First-principles data

PBE gives a neutral N vacancy (next to 3 Sn and 1 Zn) in ZnSnN2 in R3m (28-atom cell) a mean radial displacement of the defect's first coordination shell (positive outward) of -0.021 Å and a maximum atomic displacement in the host lattice of 0.162 Å.